With HSE06-D3(BJ)//r2SCAN+rVV10, we obtain for the etch step (*O)3SiF + HCl(g) → (*O)2SiClF + *OH (HCl breaking the Si-O back bond) on SiO₂(101) (α-cristobalite, 4.9 F/nm²) (1.63 nm² surface cell) (remark: r2SCAN+rVV10 missed its lab check on barriers) a barrier height ΔE‡ above the adsorbed pre-reaction complex of 1.50 eV, a barrier height relative to the separated reactants of 1.30 eV, an E_a (reverse) of 0.52 eV and an overall energy barrier (largest rise from any state to a later one) of 1.50 eV.